Simulation summary

Within LDA, a Ga-for-Ge substitution (Ga_Ge) in tetragonal CdNa2GeSe4 [I-4] (1 in every 4 substituted) is found to have a calculated width of the largest electronic gap close to EF of 1.307 eV and a calculated energy gap between occupied and unoccupied states of 0.000 eV.

A Pb-for-Sb substitution (Pb_Sb) (site 2 of 3) in orthorhombic Pd3YBa2Sb4 [C222] (1 in every 12 substituted) was studied in PET-OMat-S (machine-learned potential), where its substitution energy equals 0.6 eV.

The (110) surface of NbMoPt4 [Pmmm] (9.1 Å film) was studied in PET-OMat-S (machine-learned potential), where its specific surface energy equals 1.9 J m-2.

Within HSE06, a Sb-for-Te substitution (Sb_Te) (site 3 of 3) in monoclinic ZnCd4Se2Te3 [C2] (1 in every 9 substituted) (remark: doubtful: it includes the strain energy of another functional's geometry) is found to have a substitution energy of 1.9 eV.

A neutral Ge-on-Ru antisite (Ge_Ru) in tetragonal Ru2YbGe2 [I4/mmm] (simulation box of 25 atoms) was studied in r2SCAN (remark: doubtful), where its density of states within about 0.4 eV of the Fermi energy equals 2.458 states/eV per atom.

Within r²SCAN+D3(BJ), a neutral O vacancy (next to 1 Hf, 1 Ti and 1 W) in Hf2WTiO8 [C2] (36-atom cell) is found to have a density of states within about 0.4 eV of the Fermi energy of 0.228 states/eV per atom, a spin polarization near the Fermi level of 77.67 %, a total spin moment per cell of 5.991 Bohr magnetons and a maximum spin magnetic moment on a single atom of 0.955 Bohr magnetons.

HfZr2Zn3 [P4/mmm] was studied in LDA, where its density of states within about 0.4 eV of the Fermi energy equals 0.512 states/eV per atom.

tetragonal PdBaSi3 [I4mm] was studied in r²SCAN+SOC, where its density of states within about 0.4 eV of the Fermi energy equals 0.324 states/eV per atom.

Within r2SCAN, chalcopyrite ZnGeP2 is found to have a unit-cell parameter a of 5.447 Å and a length of lattice vector c of 10.73 Å. In the lab, ZnGeP2 (I-42d) shows a = 5.46, c = 10.75 Å (CuFeS2 type).

Within r²SCAN+D3(BJ), a sheet of Mo2Se3Te [Pm] (3 layers) is found to have a cleavage energy Ecl of 0.4 J m-2.

A Mo-for-Mn substitution (Mo_Mn) in cubic AlRuMnTi [F-43m] (1 in every 8 substituted) was studied in r2SCAN, where its substitution energy equals 0.1 eV.

Within HSEsol, the (10-10) surface of Y3CuGa2Al3 [P-62m] (17.9 Å film) is found to have an electron work function of 3.3 eV.

Within HSE06, Hf substituting for Ca in BaCaZnIn [F-43m] (1 in 8) (remark: doubtful) is found to have a substitution energy of 1.4 eV.

Br substituting for Te (6-fold site) in BaYCuTe3 [Cmcm] (1 in 18) was studied in r2SCAN, where its unit-cell parameter a equals 4.432 Å, its b equals 14.91 Å, its length of lattice vector c equals 11.43 Å, its mean dopant–nearest-neighbour distance equals 3.071 Å and its ΔV_atom/V_atom equals -0.390 %.

The (110) surface of YScPt2 [Fm-3m] (9.5 Å film) was studied in PET-OMat-S (machine-learned potential), where its specific surface energy equals 0.9 J m-2.

Within MACE-MPA-0 (machine-learned potential), monoclinic Cu2Li3O4 [C2/m] is found to have a formation enthalpy of -1.4 eV atom⁻¹.

a monoclinic NiRb4O4(0 1 0) slab [C2/m] (film thickness 6.3 Å) was studied in r²SCAN+rVV10, where its ionization energy equals 1.3 eV.

Within r2SCAN, β-MoZnO4 is found to have a formation enthalpy of -2.0 eV atom⁻¹. Measurements on MoZnO4 (P-1) find a formation enthalpy of -1139.7 kJ/mol.

monoclinic Y6Se2S3 [C2/m] was studied in mBEEF, where its density of states within about 0.4 eV of the Fermi energy equals 0.569 states/eV per atom.

a trirutile Ta2ZnO6(1 0 0) slab (film thickness 4.7 Å) was studied in HSE06, where its specific surface energy equals 0.9 J m-2.

Within HSEsol, rhombohedral Ni4Ti3 [R-3] is found to have a density of states within about 0.4 eV of the Fermi energy of 0.487 states/eV per atom.

A N-for-O substitution (N_O) in monoclinic IrRb2O2F4 [C2/m] (1 in every 8 substituted) was studied in PBEsol, where its density of states within about 0.4 eV of the Fermi energy equals 0.280 states/eV per atom, its spin polarization near the Fermi level equals 62.60 %, its total spin moment per cell equals 3 Bohr magnetons and its maximum spin magnetic moment on a single atom equals 0.337 Bohr magnetons.

Within PBEsol, triclinic WTa2CN2 [P1] is found to have a density of states within about 0.4 eV of the Fermi energy of 0.155 states/eV per atom.

Within HSE06, a tetragonal SnCuAg2Se4(1 0 0) slab [I-42m] (film thickness 5.7 Å) (remark: doubtful: it includes the strain energy of another functional's geometry) is found to have a specific surface energy of 0.5 J m-2.

Cs2KRbTeSe5 [Cm] was studied in SCAN (remark: doubtful: it includes the strain energy of another functional's geometry), where its formation energy referenced to the Cm phases of Cs2KRbTe6 and Cs2KRbSe6 equals -27.35 meV/atom.

orthorhombic WIr3O8 [Immm] was studied in PET-OMat-S (machine-learned potential), where its Debye temperature from elastic wave velocities equals 437.8 K.

Within PBEsol, tetragonal Am [I4/mmm] is found to have a unit-cell parameter a of 3.404 Å and a length of lattice vector c of 4.234 Å.

an orthorhombic ZnHg2S3(0 1 0) slab [Cmc21] (film thickness 7.0 Å) was studied in r²SCAN+D3(BJ)+SOC, where its ionization energy equals 5.9 eV.

an orthorhombic InAuPt2La3Mg2(0 1 0) slab [Amm2] (film thickness 19.7 Å) was studied in r²SCAN+SOC, where its density of states within about 0.2 eV of the Fermi energy equals 0.734 states/eV per atom.

Y substituting for Ti in 1T-TiSe2 [P-3m1] (1 in 9) was studied in r²SCAN+rVV10, where its substitution energy equals -0.5 eV.

tetragonal Hf4N5 [I4/m] was studied in MACE-MPA-0 (machine-learned potential), where its C44 equals 138.4 GPa, its highest phonon frequency at q = 0 for the cell used in the calculation equals 536.9 cm-1, its Poisson's ratio (Hill) equals 0.244, its aggregate compressional wave velocity VP equals 5.647 km s⁻¹, its transverse sound velocity vt of the polycrystalline aggregate equals 3.287 km s⁻¹ and its Debye temperature from elastic wave velocities equals 465.9 K.

tetragonal Ca4PbBa3Te8 [I4/mmm] was studied in B3PW91 (remark: doubtful: it includes the strain energy of another functional's geometry), where its formation energy referenced to the P4/mmm phases of BaCaTe2 and PbCaTe2 equals 4.573 meV/atom.